Calculated properties

| Formula | Case | Theory | Distance from the F atom to its nearest neighbour, N (charge +1) [Å] | Distance from the F atom to its nearest neighbour, Ga (charge 0) [Å] | Distance from the F atom to its nearest neighbour, Ga (charge -1) [Å] |
|---|---|---|---|---|---|
| GaN | F<sub>i</sub> | r²SCAN | 1.51 | 1.89 | 1.99 |